DFT results

When orthorhombic HgAs₂ in Pna2₁, no. 33 is calculated with r²SCAN, the B0 is 46 GPa.
We ran r²SCAN on HfZrO4 in P2/c and found that its density ρ is 7.47 g cm⁻³, its energy above the convex hull of competing phases is 34 meV per atom and its crystal binding energy relative to isolated atoms is 7.64 eV atom⁻¹.
When monoclinic Pd₃TeO₆ in C2/m, no. 12 (temperature: 900, bands: hse06, carriers: electrons, doping: 19) is calculated with strained cells' levels (r²SCAN, without spin-orbit coupling), the CBM deformation potential E_def is 7.8 eV.
We ran r²SCAN on orthorhombic VRhB₃ in Cmcm, no. 63 and found that its density ρ is 7.19 g cm⁻³, its energy above the convex hull of competing phases is 48 meV per atom, its crystal binding energy relative to isolated atoms is 6.33 eV atom⁻¹ and its total DOS at the Fermi energy is 0.30 per eV per atom.
We ran r²SCAN on tetragonal NiMn₄N₅ in I4/mmm, no. 139 and found that its density ρ is 6.40 g cm⁻³, its crystal binding energy relative to isolated atoms is 4.56 eV atom⁻¹ and its total DOS at the Fermi energy is 0.215 per eV per atom.
When orthorhombic holmium(III) telluride in Fddd, no. 70 is calculated with r²SCAN+rVV10 with independent particles and HSE06's gap, where absorption reaches 1 per μm (remark: 0.95 eV above the gap), the absorption onset (α = 1 μm⁻¹) is 2.02 eV.
When monoclinic In₂TeSe₄ in C2/m, no. 12 is calculated with r²SCAN+rVV10, the cell volume per atom is 28.8 Å³/atom.
When α-Sr₂VO₄ in I4/mmm, no. 139 is calculated with SCAN, the density ρ is 5.31 g cm⁻³ and the total DOS at the Fermi energy is 0.24 per eV per atom.